Within r²SCAN, the (111) surface of MgHfIrAl (F-43m) (remark: may be polar) is found to have a surface energy of 1.9 J/m².
The (100) surface of beta-Ga2O3 (C2/m) was studied in r²SCAN, where its surface energy equals 0.7 J/m².
Within r²SCAN, the (112) surface of Mo2MnB4 (Immm) is found to have a surface energy of 2.1 J/m².
an intermetallic HfNbMn4(11-22) slab (P63mc, no. 186) was studied in PBEsol, where its surface energy equals 3.0 J/m².
The (10-11) surface of ZnGa2S4 (P-3m1) was studied in r²SCAN, where its surface energy equals 0.2 J/m².
The (1 1 1) face of CdAs (cadmium arsenide) (Pbca, no. 61) was studied in r²SCAN, where its surface energy equals 0.5 J/m².
Within r2SCAN+U, the (10-2) surface of MnFeF5 (P21/c) is found to have a surface energy of 0.4 J/m².
The (110) surface of SrFeAlTiN2 (P21/m) was studied in PBEsol, where its surface energy equals 1.4 J/m².
The (100) surface of Al11As7Te6 (F-43m) was studied in r²SCAN (remark: may be polar), where its surface energy equals 0.8 J/m².
Within r²SCAN, the (10-12) face of BaZnGe (barium zinc germanide) (P63/mmc, no. 194) is found to have a surface energy of 0.7 J/m².
Within r2SCAN+rVV10, the (1 0 1) face of AgBiS (silver bismuth sulfide) (Pnma, no. 62) is found to have a surface energy of 0.4 J/m².
Within r2SCAN+rVV10, the (001) surface of Cr2SeSI2 (P21/m) is found to have a surface energy of 0.1 J/m².
Within r²SCAN, a Zr6MnRu3Al2O2(0 0 1) slab (P4mm, no. 99) is found to have a surface energy of 1.4 J/m².
The (101) surface of Th3OsH4O4 (P4/mmm) was studied in r2SCAN+rVV10, where its surface energy equals 1.0 J/m².
Within r²SCAN, an intermetallic Rh2BeAl(0 0 1) slab (P4/mmm, no. 123) is found to have a surface energy of 2.5 J/m².
Within r2SCAN+U, the (1 1 0) face of NiMn2O4 (nickel manganese oxide) (P4122, no. 91) is found to have a surface energy of 1.1 J/m².
The (1 0 2) face of CaC2 (calcium carbide) (P2/m, no. 10) was studied in r²SCAN, where its surface energy equals 0.6 J/m².
Within r2SCAN+rVV10, an Ac2MgAgSbAs2(11-20) slab (R3m, no. 160) is found to have a surface energy of 1.0 J/m².
The (10-10) surface of Zr3Ti3Cr6Ge5Si (P-62m) was studied in r²SCAN, where its surface energy equals 2.2 J/m².
The (100) surface of Fr3RaPt2PbSb3 (Pm) was studied in r2SCAN+rVV10, where its surface energy equals 0.3 J/m².
a Li2Pd(OH)6(10-12) slab (P-3, no. 147) was studied in r2SCAN+rVV10, where its surface energy equals 0.5 J/m².
Within r2SCAN+rVV10, a GeAt2(0001) slab (P-3m1, no. 164) is found to have a surface energy of 0.1 J/m².
The (100) surface of LaCo2 (I41/amd) was studied in r²SCAN, where its surface energy equals 1.4 J/m².
The (213) surface of PdTiO4 (I-4m2) was studied in r²SCAN, where its surface energy equals 1.1 J/m².
The (1 1 3) face of Ni5AlP (nickel aluminum phosphide) (P4/mmm, no. 123) (no spin) was studied in r²SCAN, where its surface energy equals 2.3 J/m².
an intermetallic NbFe2(10-10) slab (P6222, no. 180) was studied in r2SCAN+rVV10, where its surface energy equals 2.6 J/m².
The (1 1 1) face of Cs2RbScF6 (cesium rubidium scandium fluoride) (Fm-3m, no. 225) was studied in r²SCAN, where its surface energy equals 0.3 J/m².
The (0 2 1) face of AlW3N5 (aluminum tungsten nitride) (Pmn21, no. 31) was studied in r²SCAN, where its surface energy equals 2.5 J/m².
Within r²SCAN, the (100) surface of K3NaAg4(NO3)4F4 (P1) is found to have a surface energy of 0.3 J/m².
Within r2SCAN+U, the (10-10) face of FeSc2AlO6 (iron scandium aluminum oxide) (P-6m2, no. 187) is found to have a surface energy of 1.3 J/m².
Within r²SCAN, the (210) surface of Hf3Ti4Fe16In (P-43m) is found to have a surface energy of 2.5 J/m².
The (1 0 -1) face of CsCuHfS3 (cesium copper hafnium sulfide) (P21/m, no. 11) was studied in r²SCAN, where its surface energy equals 0.4 J/m².